formula & case & method & remark & result \\
\hline
amorphous InGaZnO_x (In/Ga/Zn molar ratio 1/2/1) & In atom (bonded to 6 O at 2.05 to 2.39 Å), sample 3, generated by quenching, no defect introduced & HSE06 on r²SCAN geometries & such values missed their lab check, which had only other elements; a learned potential made the glass & indium-115 quadrupolar coupling C_Q -303 MHz \\
amorphous InGaZnO_x (In/Ga/Zn molar ratio 2/1/1) & In atom (bonded to 6 O; 3.48 Å from the defect) at interstitial H (charge -1; as H on metal; nearest metals Zn at 1.7 Å, In at 2.0 Å, Ga at 2.7 Å, In at 3.2 Å and In at 3.3 Å) & r²SCAN & such values missed their lab check, which had only other elements; a learned potential made the glass; usually not the lowest form at this charge & indium-115 quadrupolar coupling C_Q 101 MHz; asymmetry parameter of the nuclear quadrupole interaction 0.51 \\